At the r²SCAN level, the Pb_{Si} defect in tetragonal Zr2Si (dizirconium silicide) in I4/mcm (1 in 8) shows a lattice constant a of 6.679 Å, a lattice constant c of 5.367 Å, a mean distance from the doped site to its 10 nearest neighbours of 2.910 Å and a change in volume per atom of 2.856 %. At the r2SCAN+D3(BJ) level, the Pb_{Bi} defect (site 3 of 4) in monoclinic Bi4ScSbTe9 in Cm (1 in 12) shows a lattice constant a of 20.88 Å, a lattice constant b of 4.307 Å, a lattice constant c of 14.45 Å, a mean distance from the doped site to its 6 nearest neighbours of 3.195 Å and a change in volume per atom of -0.826 %.